Calculated properties

We ran BEEF-vdW on ZrFe2B4 (space group Immm) (on the lattice of TaFe2B4) and found that its electronic density of states near the Fermi level (within about 0.2 eV) is 0.635 states/eV per atom, its spin polarization around the Fermi energy is -63.24 % and its largest atomic spin magnetic moment is 1.177 Bohr magnetons.
We ran PET-OMat-S (machine-learned potential) on trigonal CsSnPBr₆ (space group P312) and found that its bulk elastic modulus is 10 GPa.
When orthorhombic InCrFBrCl (space group Pmm2) (ferromagnetic) is calculated with SOGGA (remark: doubtful: it includes the strain energy of another functional's geometry), the E_form is -1.13 eV per atom.
When tetragonal SbSeO (space group I4/mmm) (fixed SbSO cell) is calculated with sX-LDA, the theoretical Eg is 0.00 eV.
When ilmenite-type MgGeO3 (space group R-3) (-1.5% uniaxial strain along [1-100], other dimensions held) is calculated with HSE06+BSE, the index of refraction at 589 nm (excitons included) is 1.890. Measurements on unstrained MgGeO3 (phase not stated) find a refractive index of 1.759 (at 589 nm, greatest principal value).
We ran GGA-PBEsol on cubic Ba₄As₂S (space group Fd3̄m) and found that its reciprocal of the direction-averaged inverse hole effective mass is 1.352 mₑ, its shear modulus (VRH average) is 6.00 GPa, its VRH Young's modulus is 16.82 GPa, its single-crystal elastic constant C11 is 32.92 GPa and its single-crystal elastic constant C12 is 26.52 GPa.
We ran HISS on orthorhombic Mn₃FeCo₂Ni₆ (space group Pmm2) (+1% biaxial strain parallel to (001)) and found that its magnetic moment is 1.83 μB/atom.
We ran r²SCAN on MnAu3 (space group I4/mmm) (remark: not the ground state) and found that its average volume per atom is 17.0 Å3/atom.
When tetragonal BaCaSb (space group P4/nmm) is calculated with PET-MAD-S 1.6 (machine-learned potential), the E_form is -1.08 eV per atom.
When orthorhombic NbNi₂ (space group Immm) (+3.6% [001]/[100] shear strain) is calculated with SOGGA, the electronic density of states near the Fermi level (within about 0.2 eV) is 0.722 states/eV per atom, the ⟨vF⟩ is 3.983 10⁵ m/s, the strain energy is 2.708 meV atom⁻¹ and the shear stress is 1.835 GPa.
We ran optPBE-vdW on CeLi2In (space group Fm-3m) and found that its average volume per atom is 21.7 Å3/atom.
When trigonal In₂B₂P₃As (space group P3m1) is calculated with HSE, the electronic density of states near the Fermi level (within about 0.2 eV) is 0.211 states/eV per atom.
We ran HSE on orthorhombic MgIrRuMnC (space group Pmmm) (remark: not the ground state) and found that its bulk elastic modulus is 191 GPa.
We ran LDA on trigonal Hg₆TeS₅ (space group P31m) and found that its shear modulus (VRH average) is 12.22 GPa, its VRH Young's modulus is 34.52 GPa, its single-crystal elastic constant C11 is 82.73 GPa, its single-crystal elastic constant C33 is 94.38 GPa, its single-crystal elastic constant C44 is 10.84 GPa and its VRH Poisson's ratio is 0.413.
We ran LDA on hexagonal VSe (vanadium monoselenide) (space group P6₃/mmc) (biaxially strained by +2.4% in the (101̄0) plane, cell otherwise fixed) (remark: not the ground state) and found that its electronic density of states near the Fermi level (within about 0.2 eV) is 1.133 states/eV per atom, its ⟨vF⟩ is 2.016 10⁵ m/s, its spin polarization around the Fermi energy is 66.10 % and its largest atomic spin magnetic moment is 2.937 Bohr magnetons.
When tetragonal Ni₉Al₂Si (space group P4/mmm) (under 1.5 GPa pressure) is calculated with TM, the theoretical Eg is 0.00 eV.